CHf4N3 in No. 65, uniaxial strain ε = -1.5% along [010]; PBEsol; DOS near E_F (about ±0.2 eV): 0.238 states/eV per atom; strain energy: 5.124 meV/atom; σ_uniaxial (tensile > 0): -9.751 GPa
Ta3AlC2 (tantalum aluminum carbide) in No. 194; r2SCAN; DOS near E_F (about ±0.4 eV): 0.172 states/eV per atom